First-principles data

According to RPBE-D3//r2SCAN+rVV10, pyridine adsorbed on bare monoclinic HfO2(-111) (coverage 0.76 per nm², intact) has an adsorption energy E$_{ads}$ (negative = exothermic) of -1.29 eV.
At the ωB97M-V//r2SCAN+rVV10 level, the reaction O-H* + GaMe3 → O-GaMe2* + CH4 (first ligand exchange) on Ge(100)-(2×1) with 0.5 ML OH and 0.5 ML H, one of each per dimer, every OH on the same side of the dimer row (in-plane supercell area 1.28 nm²) (remark: not checked against measurements) shows an adsorption energy before reaction, E(adsorbed) − E(separated) of -1.09 eV, a ΔE$_{rxn}$ from the separated reactants to the separated products of -1.29 eV, an E$_{rxn}$ at the most stable site found (separated products vs. separated reactants) of -1.56 eV, an E(adsorbed products) − E(separated reactants), before desorption of -1.49 eV and a desorption energy of the gaseous product of 0.20 eV.
At the LC-ωPBE-D3(BJ)/SMD//B3LYP-D4 level, the aqueous reaction Si(OH)-NH + H2O (Si–N cleavage, assisted by H$_3$PO$_4$) at a corner of the Si3N4 model cage Si$_4$(NH)$_6$ with H termination of the other corners (3 additional H2O treated explicitly, etchant at 1 mol dm⁻³, associative route as a second alternative to the lowest found) (remark: this method missed its lab check; the vibrations don't confirm a saddle; ωB97M-V's Si-N barriers are far below those from measured etch rates) shows an effective activation Gibbs energy at 25 °C (maximum rise above the lowest preceding minimum, reactants included) of 65.4 kJ mol⁻¹.
According to LDA on r2SCAN+rVV10 geometries, a free-standing (111) slab of polar orthorhombic (Pca21) ZrO$_2$ with 5 cation layers (polar along c, each face carrying 1 HF per 46 Å² surface cell) (remark: not checked against measurements; includes the effect of the field from its faces' net charge; it may have no barrier to the lower form; only metastable) has a slab energy in excess of the bulk crystal and free HF at 0 K, divided by the total area of both surfaces of 0.728 J m⁻², a relative energy (references: bulk monoclinic P21/c and free HF, 0 K) of 248.0 meV per cation and an E$_{ads}$ per HF on the clean slab (negative if exothermic) of -2.302 eV.
At the r2SCAN + transition-state theory with r2SCAN vibrations level, a silicon-site vacancy (V$_{Si}$) in hafnium monosilicide (HfSi) (#62) (remark: this method missed its lab check on diffusion in compounds) shows a log10 of the defect diffusion coefficient along the a axis in cm²/s at 300 °C of -32.1.
At the DFT-r2SCAN level, an O atom (bonded to 3 Ga; 2.80 Å from the defect) at an O vacancy (charge +2; the missing O was bonded to 3 Ga; nearest metals Ga at 2.0 Å, Ga at 2.2 Å, Ga at 2.3 Å, Ga at 3.2 Å and Ga at 3.9 Å) in amorphous indium-gallium oxide (1:5 In:Ga) (remark: such values missed their lab check; a learned potential made the glass) shows an electric quadrupole coupling constant C_Q of the O-17 nucleus of 5.40 MHz and an electric-field-gradient (EFG) asymmetry η of 0.20.
According to r2SCAN+rVV10, the band of the bend of CH bonded to C and Si (the higher in wavenumber of 2 such; one mode per cell) at the reacting site after the step C2H2(g) → C2H2* (at the two atoms of one dimer (bare Si and bare Si)) on otherwise H-covered 3C-SiC(001)-2×1 (1.5 nm² per periodic cell) (remark: the product may have lower forms) has a harmonic vibrational wavenumber ν̃ of 1264 cm⁻¹ and a harmonic freq. (deuterated, H → D) of 1045 cm⁻¹.
According to r2SCAN with semicore states, an O atom (bonded to 1 In and 2 Ga at 1.88 to 2.19 Å) in amorphous InGaZnO_x (In/Ga/Zn molar ratio 2/2/1) (quenched sample no. 6, free of defects) (remark: such values missed their lab check; a learned potential made the glass) has an electric quadrupole coupling constant C_Q of the O-17 nucleus of 3.54 MHz.
At the optB86b-vdW level, a bilayer of α-In2Se3-type In2S3 (fourfold side down) on α-In2Se3-type In2S3 (fourfold side up) sliding from AcBbA BcCaB to AcBbA CaAbC stacking (sites lettered from the bottom, anions in capitals) (remark: not checked against measurements) shows a single-layer 2D elastic constant C$_{11}$ of 78.9 N/m and a single-layer 2D elastic constant C$_{12}$ of 28.6 N/m.
According to transition-state theory on rev-vdW-DF2//r2SCAN+rVV10, H2O adsorbed on a full inhibitor layer of (dimethylamino)trimethylsilane (bound by SiMe3(NMe2) + H* → SiC3H9* + C2H7N; 3.9 per nm²) on amorphous Ta$_2$O$_5$ film surface with an areal OH density of 4.7/nm² (A = 1.27 nm², P = 10 Pa) (remark: r2SCAN+rVV10 missed its lab check on layers' densities and losses; one patch of a glass that a learned potential made; the slab has a lower form) has a log₁₀ of the equilibrium fractional surface coverage of the undissociated molecule at 250 °C, reactions excluded of -6.4.
According to r2SCAN-D4//rev-vdW-DF2, solid Nb(C5H4tBu)2Cl2 (molecular lattice, space group P212121, primitive-cell Z = 4) (remark: the same calculation in rev-vdW-DF2 missed its lab check on differences between like compounds) has a ΔE$_{sub}$ (static, no vibrations) of 138.9 kJ mol⁻¹, a Δ$_{sub}$H at 298 K (approximated by static Δ$_{sub}$E − 2RT) of 133.9 kJ mol⁻¹ and a D4 term of the sublimation energy excluding zero-point and thermal effects of 74.8 kJ mol⁻¹.
At the DFT-HSE06 level, Ta on Zr's site beside an adatom of H in free-standing monolayer 1T-ZrS2 (remark: such sites, shapes and spins missed their lab check) shows a total spin moment, charge state +1 of 1 μ_B, a separation between the Ta atom and its closest neighbour, S, for q = +1 of 2.41 Å, an atomic charge of Ta by Bader partitioning, total charge +1 of 2.12 e, a separation between the H atom and its closest neighbour, S, for q = +1 of 1.34 Å, a vertical height of H above the outermost atomic layer of the monolayer, charge state +1 of 1.26 Å and an atomic charge of H by Bader partitioning, total charge +1 of 0.08 e.
According to DFT-r2SCAN, an O atom (bonded to 1 In, 1 Ga and 1 Zn; 3.90 Å from the defect) at interstitial H (charge -1; as a hydroxyl; nearest metals Zn at 2.6 Å, In at 2.6 Å, In at 2.7 Å, Ga at 3.0 Å and In at 3.4 Å) in amorphous InGaZnO$_4$ generated with a cooling rate of 270 K/ps (remark: not checked against measurements; a learned potential made the glass; metals trap two of the electrons, and in HSE06 such forms are almost never as stable as charge +1; without the cell's charged background, about 0.2 eV higher per unit of positive charge; with the core hole its sign may differ) has an O 1s binding energy shift in the initial-state approximation, relative to the O mean in the pristine film of -0.18 eV and an initial-state O 1s core-level binding energy shift relative to the same atom in the defect-free structure of 0.19 eV.
At the r2SCAN on r2SCAN+rVV10 geometries level, the reaction Hf-O + H2O → Hf-OH + H-O of one molecule with one Hf-O bond in amorphous Hf2Si2O5N2 (at one 2.36 Å bond picked as typical, with the attacked Hf bonded to 6 O and 1 N, and the leaving O to 3 Hf at angles of 91° and 124° to the bond) (remark: the same calculation in r2SCAN+rVV10 missed its lab check on reaction energies; a learned potential made the glass; other bonds change too; the search is unsure in glasses with a metal) shows a product-state energy with the free molecule plus empty glass as the zero of energy (negative = more stable) of 1.05 eV.
At the scalar-relativistic r2SCAN level, a free pair of neutral phosphorus and silver atoms (for the lowest-energy unrestricted determinant found) shows a number of excess majority-spin electrons at a distance of 1.2 Å of 2, a number of excess majority-spin electrons at a distance of 1.3 Å of 2, a number of excess majority-spin electrons at a distance of 1.4 Å of 2, a number of excess majority-spin electrons at a distance of 1.5 Å of 2, a number of excess majority-spin electrons at a distance of 1.6 Å of 2 and a number of excess majority-spin electrons at a distance of 1.8 Å of 2.
According to r2SCAN+rVV10, wurtzite Al$_{0.67}$Sc$_{0.33}$N alloyed with La at 8.33% of the cation sites ((0001) film, in-plane biaxial strain -1%, a single quasi-random Al$_{28}$Sc$_{16}$La$_4$N$_{48}$ configuration) (remark: not checked against measurements) has a piezoelectrically stiffened longitudinal sound velocity along the c axis of 8.29 km s⁻¹.